Calculated properties

- K2Cu3ZnP3O12F (#11): r²SCAN+U mean Bader basin volume (K) 19.1 Å³, mean Bader basin volume (Cu) 10.0 Å³, mean Bader basin volume (Zn) 10.6 Å³, mean Bader basin volume (P) 2.8 Å³, mean Bader basin volume (O) 14.8 Å³, mean Bader basin volume (F) 12.1 Å³
- Zr2CrPt9 (P4/mmm): r²SCAN mean Bader basin volume (Zr) 11.3 Å³, mean Bader basin volume (Cr) 10.0 Å³, mean Bader basin volume (Pt) 17.5 Å³
- Ag5SF5 (C2/m): r²SCAN mean Bader basin volume (Ag) 17.3 Å³, mean Bader basin volume (S) 17.2 Å³, mean Bader basin volume (F) 13.8 Å³
- RhAgF5 (#15): r²SCAN mean Bader basin volume (Ag) 18.0 Å³, mean Bader basin volume (Rh) 11.1 Å³, mean Bader basin volume (F) 13.7 Å³